[PET-OMAD-S (machine-learned potential)] CsInI2 in P-3m1 (remark: without LO-TO splitting): top optical phonon = 77 cm-1